{"compound": "hydroxylated (101) face of α-cristobalite SiO₂ with 4.9 OH nm⁻² present as single silanols", "system": "band of the bend of OH bonded to Si (mixed with the Si-O stretch of OH bonded to Si; motion of the slab's own bonds; the 3rd highest in wavenumber of 3 such; one mode per cell) at the reacting site after the step O-H* + SiPh(OMe)3 → O-SiPh(OMe)2* + MeOH, 1.6 nm² surface cell", "method": "PBEsol", "remark": "such values missed their lab check in r2SCAN+rVV10; another conformer than in r2SCAN+rVV10; the product may have lower forms", "harmonic frequency [1/cm]": 886}
{"compound": "amorphous InGaZnO4 with 6.9 OH per nm²", "system": "band of the symmetric Al-C stretch of CH3 bonded to Al (mixed with the rock of CH3 bonded to Al; one mode per cell) at the reacting site before the step O-H* + O-AlMe2* → (O)2AlMe* + CH4 (earlier: AlMe3 monomer binds at O-H and loses Me as CH4), 1.2 nm² cell", "method": "r²SCAN+rVV10", "remark": "such values missed their lab check in r2SCAN+rVV10; one small patch, and a learned potential made the glass; noisy force constants", "harmonic frequency [1/cm]": 592}
{"compound": "otherwise hydrogen-terminated Si(110) surface", "system": "band of the bend of SiH bonded to Ge and two Si (2 modes per cell) beside the reacting site before the step B2H6(g) → BH3* + BH3(g) (at two bonded surface atoms (bare Ge and bare Ge)), 1.3 nm² surface cell", "method": "r²SCAN+rVV10", "ω_harm (intensity-weighted mean) [1/cm]": 620, "harmonic wavenumber with deuterium substituted for hydrogen [1/cm]": 459}
{"compound": "β-Si3N4(0001) with 6.0 NH2 and 6.0 NH per nm²", "system": "gain peak (mostly the antisymmetric N-H stretch of weakly hydrogen-bonded NH2 bonded to Hf and Si) in the infrared difference spectrum (after less before, reacting groups only, field normal to the surface, 20 cm-1 line width) of the step N-H* + Hf(NMe2)4 → N-Hf(NMe2)3* + HNMe2, 1.5 nm² cell", "method": "r²SCAN+rVV10", "remark": "such values missed their lab check in r2SCAN+rVV10; the product may have lower forms", "harmonic frequency [1/cm]": 3524}
{"compound": "alpha-BeO", "system": "vacancy–H defect pair (V_{O}–Hᵢ), charge -1, Cs symmetry, local vibrational mode: the 3rd highest of 3", "method": "PBEsol at r²SCAN's lattice", "harmonic vibrational frequency [1/cm]": 1458}
{"compound": "amorphous HfO₂ with 6.7 OH/nm²", "system": "band of the Mo-O stretch of O bonded to Mo (one mode per cell) at the reacting site after the step O-H* + MoO2Cl2 → O-MoO2Cl* + HCl, 1.2 nm² surface cell", "method": "PBEsol", "remark": "such values missed their lab check in r2SCAN+rVV10; one small patch, and a learned potential made the glass; the product may have lower forms", "harmonic frequency [1/cm]": 1002}
{"compound": "4H-SiC", "system": "Mg–Si defect pair (Mg_{Si}–Si_{C}), 4H polytype, charge +3, Cs symmetry, local vibrational mode: the highest of 4, mainly a stretch of C-Si, in a phonon gap", "method": "r2SCAN", "remark": "its lab check passed, but had no case like this", "harmonic vibrational frequency [1/cm]": 697, "harmonic frequency with the defect's ²⁸Si replaced by ³⁰Si [1/cm]": 695}
{"compound": "bare Mo(110) surface", "system": "band of the bend of CH bonded to two C and two Mo (the 7th highest in wavenumber of 7 such; 3 modes per cell) at the reacting site before the step C5H5* + H* → CpH (earlier: CpH dissociates at a bond to H), 1.1 nm² surface cell", "method": "rev-vdW-DF2", "remark": "such values missed their lab check in r2SCAN+rVV10", "ω_harm (intensity-weighted mean) [1/cm]": 749}
{"compound": "InP", "system": "N–vacancy defect pair (N_{P}–V_{P}), charge +1, C1 symmetry, local vibrational mode: the highest of 3, mainly a stretch of In-N", "method": "PBEsol at r²SCAN's lattice", "remark": "the structure may be metastable in r2SCAN", "harmonic mode frequency ω (64-site supercell, Brillouin zone sampled at one point) [1/cm]": 481}
{"compound": "hydroxylated α-Al₂O₃(0001) surface with 15.3 bridging OH groups per nm²", "system": "band of the Mo-F stretch of F bonded to Mo (the higher in wavenumber of 2 such; one mode per cell) at the reacting site before the step O-H* + O-MoF5* → (O)2MoF4* + HF (earlier: MoF6 binds at O-H and loses F as HF), 1.4 nm² surface cell", "method": "rev-vdW-DF2", "remark": "such values missed their lab check in r2SCAN+rVV10", "harmonic frequency [1/cm]": 652}
{"compound": "bare Ir(111) surface", "system": "band of the rock of CH3 bonded to N (the 3rd highest in wavenumber of 3 such; one mode per cell) at the reacting site before the step NMe2* + H* → HNMe2 (earlier: HNMe2 dissociates at a bond to H), 1.0 nm² surface cell", "method": "PBEsol", "remark": "such values missed their lab check in r2SCAN+rVV10", "harmonic frequency [1/cm]": 1025}
{"compound": "GaN", "system": "P–F defect pair (P_{N}–Fᵢ), charge -1, Cs symmetry, local vibrational mode: the 3rd highest of 9, mostly of atoms other than the defect's F, in a phonon gap", "method": "PBEsol at r²SCAN's lattice", "remark": "its lab check passed, but had no case like this; the structure may be metastable in r2SCAN", "harmonic vibrational frequency [1/cm]": 501}
{"compound": "monoclinic Ga₂O₃", "system": "N–Zn defect pair (N_{O}–Zn_{Ga}), charge +3, at a 4-fold site of Ga and a 3-fold site of O, C1 but nearly Cs symmetry, local vibrational mode: the 2nd highest of 2, an asymmetric O-N-O stretch", "method": "RPBE at r²SCAN's lattice", "remark": "its lab check passed, but had no case like this; may lie within the host's longitudinal optical band", "harmonic vibrational frequency [1/cm]": 809}
{"compound": "Ge(100)-2×1 saturated with one OH and one H per dimer (OH groups aligned on one side of the row)", "system": "band of the rock of CH3 bonded to N (mixed with the antisymmetric N-C stretch of CH3 bonded to N; the 3rd highest in wavenumber of 3 such; 6 modes per cell) at the reacting site after the step O-H* + Hf(NMe2)4 → O-Hf(NMe2)3* + HNMe2, 1.3 nm² surface cell", "method": "PBEsol", "remark": "another conformer than in r2SCAN+rVV10; the product may have lower forms", "ω_harm (intensity-weighted mean) [1/cm]": 1037}
{"compound": "bare Ru(0001) surface", "system": "band of the bend of CH bonded to two C and Co (the 5th highest in wavenumber of 6 such; 2 modes per cell) at the reacting site after the step CoCp(CO)2 → Co(C5H5)(CO)* + CO*, 1.0 nm² surface cell", "method": "PBEsol", "remark": "such values missed their lab check in r2SCAN+rVV10; the product may have lower forms", "ω_harm (intensity-weighted mean) [1/cm]": 888}
{"compound": "A-La₂O₃", "system": "N–vacancy defect pair (N_{O}–V_{La}), charge +2, at a 4-fold site of O, C1 symmetry, local vibrational mode: the 3rd highest of 3", "method": "HSE06 at r²SCAN's lattice", "remark": "its lab check passed, but had no case like this", "harmonic vibrational frequency [1/cm]": 853}
{"compound": "2H-MoS₂", "system": "O dopant on a S site, 2H polytype, at the measured lattice, charge 0, C3v symmetry, local vibrational mode: the 2nd highest of 3, 2-fold degenerate", "method": "RPBE", "remark": "may lie within the host's longitudinal optical band", "harmonic vibrational frequency [1/cm]": 472}